copper silver oxide CuAg₂O (space group C2/m, no. 12)
functional: PBEsol
computed band gap: 0.00 eV

titanium rhodium zinc germanide TiRh₄Zn₂Ge (space group P4/mmm, no. 123), (001) plane strained biaxially by +1%
functional: LDA
computed band gap: 0.00 eV

bcc Al, at a pressure of 5 GPa
functional: HSE06
computed band gap: 0.00 eV
experiment: Al (Fm-3m) at ambient pressure: band gap 0 eV (a metal, no gap)

hafnium molybdenum zirconium nitride HfMoZr₄N₆ (space group Pm, no. 6), uniaxial strain ∥ [001]: +2.4%
functional: PBEsol
computed band gap: 0.00 eV

cubic CsPbBr3 (space group Pm-3m), -4.5% uniaxial strain along [001]
functional: GW (G₀W₀@LDA)
computed band gap: 2.06 eV

SiSe₂ (space group P3̄m1, no. 164)
functional: PBEsol+D3(BJ)
computed band gap: 0.23 eV
experiment: SiSe2 (phase not stated): band gap 2.4 eV

cesium cobalt selenide CsCo₂Se₂ (space group I4/mmm, no. 139)
functional: PBEsol
computed band gap: 0.00 eV

Cs2Hg2Se3 (space group C2/m)
functional: r2SCAN
computed band gap: 0.58 eV